V₂RhCo (P4/mmm, no. 123) by DFT (PBEsol) → elastic stiffness c13 204.2 GPa, elastic stiffness c33 371.9 GPa, elastic stiffness c44 125.4 GPa, ν_VRH 0.346, polycrystalline P-wave velocity 6.428 km s⁻¹, vt (polycrystal) 3.123 km s⁻¹
Cd5BeSe4Te2 (P3m1) by hybrid DFT (HSE06) → theoretical minimum direct energy gap 1.002 eV
Mo3S4Te2 (P3m1), -3% biaxial strain in the (0001) plane, other dimensions held by r²SCAN+D3(BJ) → average nearest-neighbor distance 2.492 angstrom, shortest Mo–neighbor distance in the first coordination shell 2.401 angstrom, longest Mo–X distance (X = first-shell neighbor) 2.674 angstrom
Sc2Rh4ZnSn (R-3m) by DFT (PBEsol) → lowest optical phonon frequency at Γ (imaginary shown as negative) 114.0 cm-1